We ran transition-state theory on PBE0-D3(BJ) on the gas-phase reaction GeH3(OtBu) → GeH2 + tBuOH (remark: not checked against measurements) and found that its decadic logarithm of k∞ in s⁻¹ at a temperature of 200 °C is -11.3, its decadic logarithm of k∞ in s⁻¹ at a temperature of 300 °C is -7.0 and its decadic logarithm of k∞ in s⁻¹ at a temperature of 400 °C is -3.9.